single Ru adatom on one layer of pseudomorphic Ir on Rh(111) by transition-state theory on PBEsol (remark: not checked against measurements; functionals disagree on its spin; the added element's arrangement is assumed) → hopping rate per path in the easiest direction at 25 °C 1.2e+07 s⁻¹, hopping rate per path in the easiest direction at 100 °C 1.5e+08 s⁻¹, hopping rate per path in the easiest direction at 250 °C 2.7e+09 s⁻¹, hopping rate per path in the easiest direction at 400 °C 1.3e+10 s⁻¹
a single Mo adatom on Ir(100) by transition-state theory on PBEsol with r²SCAN+rVV10's prefactor (remark: the same calculation in r2SCAN+rVV10 missed its lab check on barriers) → hopping rate per path in the easiest direction at 25 °C 3.1e-11 s⁻¹, hopping rate per path in the easiest direction at 100 °C 1.3e-06 s⁻¹, hopping rate per path in the easiest direction at 250 °C 0.26 s⁻¹, hopping rate per path in the easiest direction at 400 °C 220 s⁻¹
single Ni atom adsorbed on Ta(110) by transition-state theory on r²SCAN+rVV10 (remark: this method missed its lab check on barriers) → hopping rate per path in the easiest direction at 25 °C 7900 s⁻¹, hopping rate per path in the easiest direction at 100 °C 370000 s⁻¹, hopping rate per path in the easiest direction at 250 °C 3.1e+07 s⁻¹, hopping rate per path in the easiest direction at 400 °C 3.5e+08 s⁻¹
Ru adatom on pseudomorphic 2 ML Nb/Mo(110) by transition-state theory on RPBE with r²SCAN+rVV10's prefactor (remark: not checked against measurements; the added element's arrangement is assumed) → hopping rate per path in the easiest direction at 25 °C 160000 s⁻¹, hopping rate per path in the easiest direction at 100 °C 4.1e+06 s⁻¹, hopping rate per path in the easiest direction at 250 °C 1.6e+08 s⁻¹, hopping rate per path in the easiest direction at 400 °C 1.2e+09 s⁻¹
a single Mo adatom on two layers of pseudomorphic Ir on Ru(0001) by transition-state theory on RPBE with r²SCAN+rVV10's prefactor (remark: not checked against measurements; the added element's arrangement is assumed) → hopping rate per path in the easiest direction at 25 °C 230 s⁻¹, hopping rate per path in the easiest direction at 100 °C 26000 s⁻¹, hopping rate per path in the easiest direction at 250 °C 5.7e+06 s⁻¹, hopping rate per path in the easiest direction at 400 °C 1.1e+08 s⁻¹
single Mo atom adsorbed on Cu(110) by transition-state theory on RPBE with r²SCAN+rVV10's prefactor (remark: the same calculation in r2SCAN+rVV10 missed its lab check on barriers; the adatom is metastable, as it's lower once it enters or rearranges the surface; functionals disagree on its spin) → hopping rate per path in the easiest direction at 25 °C 3.8e+09 s⁻¹, hopping rate per path in the easiest direction at 100 °C 1.3e+10 s⁻¹, hopping rate per path in the easiest direction at 250 °C 5e+10 s⁻¹
a single Ru adatom on W(110) with Ir in a quarter of its top layer by transition-state theory on RPBE with r²SCAN+rVV10's prefactor (remark: not checked against measurements; the added element's arrangement is assumed) → hopping rate per path in the easiest direction at 25 °C 6.2e-05 s⁻¹, hopping rate per path in the easiest direction at 100 °C 0.13 s⁻¹, hopping rate per path in the easiest direction at 250 °C 740 s⁻¹, hopping rate per path in the easiest direction at 400 °C 92000 s⁻¹
single Cu adatom on monolayer h-BN by transition-state theory on rev-vdW-DF2 with r²SCAN+rVV10's prefactor (remark: the same calculation in r2SCAN+rVV10 missed its lab check on barriers; only a scale, as the barrier is under 3 kT) → hopping rate per path in the easiest direction at 100 °C 1.1e+11 s⁻¹, hopping rate per path in the easiest direction at 250 °C 2.5e+11 s⁻¹, hopping rate per path in the easiest direction at 400 °C 4e+11 s⁻¹